Simulation summary

When LiHg₂Ni₄AlO₈(110) (space group P2/m, monoclinic) is calculated with r2SCAN+U, the surface energy γ is 1.1 J m⁻².
We ran DFT (r2SCAN) on IrOF₄ (space group P3̄c1, trigonal) (remark: the magnetic order is undecided) and found that its largest atomic magnetic moment is 1.21 μB and its saturation magnetisation μ_0M_s is 0.00 T.
We ran r2SCAN+U on triplite LiFe(SO₄)F and found that its shear modulus is 33 GPa and its Young's modulus of elasticity is 87 GPa.
When NiCr3O6 (space group R-3) is calculated with r2SCAN+U, the heat of formation is -2.0 eV/atom.
When CsFeO₂ (cesium iron oxide) (space group Pnma, orthorhombic) is calculated with r2SCAN+U, the D_calc is 4.86 g/cc and the formation energy ΔE_cp relative to the most competing phases is -108 meV per atom.
When Co₂GeS₄ (space group Pmn2₁, orthorhombic) is calculated with DFT (r2SCAN), the D_calc is 3.71 g/cc, the formation energy ΔE_cp relative to the most competing phases is 37 meV per atom and the cohesive energy is 4.04 eV/atom.
We ran hybrid DFT (HSE06) on YCuTeS (space group Pnma) and found that its calculated lowest direct bandgap is 1.69 eV and its calculated electronic band gap E_g with SOC included is 1.57 eV.
When AuSbS3 (space group P-1) is calculated with r2SCAN+rVV10, the D_calc is 6.10 g/cc, the formation energy ΔE_cp relative to the most competing phases is 112 meV per atom, the cohesive energy is 3.25 eV/atom and the D(E_F) is 0.02 per eV per atom.
When Hf₂TiC₃ (hafnium titanium carbide) (space group P3̄m1, trigonal) is calculated with r2SCAN+DMFT at 600 K with a fixed double counting, paramagnetic, the charge gap of the paramagnetic DMFT solution is 0.0 eV, the effective mass enhancement from dynamical mean-field theory is 1.02, the Sommerfeld constant per formula unit calculated within DMFT is 1.8 mJ/(mol K²), the largest single-axis instantaneous local moment from dynamical mean-field theory is 1.45 μB and the max. long-lived local moment m_z (DMFT, PM phase) is 0.06 μB.
When Ti₃VMn₂C (titanium vanadium manganese carbide) (space group Fd3̄m, cubic) is calculated with DFT (PBEsol), the heat of formation is -0.4 eV/atom.
When the (110) face of FeMoF₆ (iron molybdenum fluoride) (space group Imma, orthorhombic) is calculated with r2SCAN+U, the surface energy γ is 0.6 J m⁻².
When ScF3 (space group P-3m1) is calculated with DFT (r2SCAN), the magnetization M is 0.0 Bohr magnetons per atom.
When ZnAl2Se4 (space group C2/m) is calculated with a fit to the RPA's screening (on r2SCAN's bands), the inverse screening length μ is 1.24 Å⁻¹.
When Al2RhSe5 (space group Pmn21) is calculated with r2SCAN+rVV10, the heat of formation is -0.7 eV/atom.
We ran diffusion Monte Carlo on cohesion (with LDA's fixed nodes, against r2SCAN) on NaBrO₃ (space group R3c, rhombohedral) and found that its change in cohesive energy on going from DFT to diffusion QMC is -0.14 eV/atom.
We ran DFT (r2SCAN) on the V-Zn-In compound V₆ZnIn (space group P4/mmm, tetragonal) and found that its largest atomic magnetic moment is 1.87 μB, its saturation magnetisation μ_0M_s is 0.00 T, its spin polarization ratio at the Fermi energy (absolute value) is 0.00 % and its energy gain of the FM state over the most stable alternative spin configuration is -211 meV per magnetic atom.